First-principles data

According to ωB97M-V//ωB97X-D3(BJ), gaseous CHF2Cl (name: chlorodifluoromethane) (remark: not checked against measurements; spin-contaminated; not a one-electron transition, so may not be a spectrum's first strong band) has an anion vertical detachment energy (the anion is in loosely held pieces) of 4.06 eV.

At the ωB97M-V//ωB97X-D3(BJ) level, gaseous Ti(NEtMe) (name: (ethylmethylamido)titanium) (remark: not checked against measurements) shows an anion vertical detachment energy of 0.80 eV.

According to r²SCAN-D4//ωB97X-D3(BJ), gaseous OsS2 (name: osmium disulfide) (remark: not checked against measurements; not a one-electron transition, so may not be a spectrum's first strong band) has an anion vertical detachment energy of 2.99 eV.

According to CCSD(T)//ωB97X-D3(BJ), gaseous MnO(OH)2 (name: dihydroxooxomanganese) (remark: not checked against measurements) has an anion vertical detachment energy of 3.24 eV.

At the PBE0-D3(BJ)//ωB97X-D3(BJ) level, gaseous Fe(CO)4(NCMe) (name: (acetonitrile)tetracarbonyliron) (remark: not checked against measurements) shows an anion vertical detachment energy (the anion is in loosely held pieces) of 3.25 eV.

At the PBE0-D3(BJ)//ωB97X-D3(BJ) level, gaseous CuCp(NMe3) (name: (cyclopentadienyl)(trimethylamine)copper) (remark: not checked against measurements; the ion is at best metastable) shows an anion vertical detachment energy (the anion is in loosely held pieces) of 1.43 eV.

At the B2GP-PLYP-D3(BJ)//ωB97X-D3(BJ) level, gaseous IrCl(NH2) (name: amidochloroiridium) (remark: not checked against measurements) shows an anion vertical detachment energy of 2.47 eV.

At the ωB97M-V//ωB97X-D3(BJ) level, gaseous OsBr4 (name: osmium tetrabromide) (remark: not checked against measurements) shows an anion vertical detachment energy of 4.44 eV.

At the ωB97M-V//ωB97X-D3(BJ) level, gaseous HfCpF3 (name: (cyclopentadienyl)trifluorohafnium) (remark: not checked against measurements; the ion is at best metastable) shows an anion vertical detachment energy of 1.18 eV.

At the ωB97M-V//ωB97X-D3(BJ) level, gaseous MoCpF2 (name: (cyclopentadienyl)difluoromolybdenum) (remark: not checked against measurements) shows an anion vertical detachment energy of 1.45 eV.

According to r²SCAN-D4//ωB97X-D3(BJ), gaseous RuF2(OH) (name: difluoro(hydroxo)ruthenium) (remark: not checked against measurements; a ground state's spin is unsure; not a one-electron transition, so may not be a spectrum's first strong band) has an anion vertical detachment energy of 2.86 eV.

According to ωB97M-V//ωB97X-D3(BJ), gaseous P(NH2) (name: amidophosphorus) (remark: not checked against measurements) has an anion vertical detachment energy of 0.65 eV.